According to r2SCAN, neutral Cu on the Pt site (site 3 of 4) in Pt9CuSn2 [P4/mmm] (pure-element reservoirs, 24-atom supercell) has a formation energy E_f of 0.0 eV.
At the r2SCAN level, a neutral C-site vacancy (next to 6 Ta) in Ta5W2VC8 [Cm] (pure-element reservoirs, 48-atom supercell) shows a formation energy E_f of 0.7 eV.
According to PBEsol, a neutral O-site vacancy (site 4 of 4) in KLa2TaO6 [C2/m] (pure-element reservoirs, 40-atom supercell) has a formation energy E_f of 6.2 eV.
According to r2SCAN, neutral Ir on the Hf site (next to 8 Zn) in Hf4IrZn3 [Pmmm] (pure-element reservoirs, 32-atom supercell) has a formation energy E_f of 0.8 eV.
According to HSE06, a neutral As-site vacancy in BaAs2Te2Se6 [P-1] (pure-element reservoirs, 33-atom supercell) (remark: doubtful: it includes the strain energy of another functional's geometry) has a formation energy E_f of 1.2 eV.
According to HSE06, a neutral C vacancy (site 5 of 6) in Ta3Nb2TiC6 [P1] (24-atom cell, from the pure elements) (remark: doubtful: it includes the strain energy of another functional's geometry) has a formation energy E_f of 0.6 eV.
At the PBEsol level, a neutral Te-site vacancy in a sheet of ordered GaTe0.5Se0.5 (pure-element reservoirs, 32-atom supercell) shows a formation energy E_f of 2.1 eV.
According to r²SCAN+D3(BJ), a neutral S-site vacancy (site 3 of 4) in ZrTi2SnS8 [P2/m] (pure-element reservoirs, 24-atom supercell) has a formation energy E_f of 2.2 eV.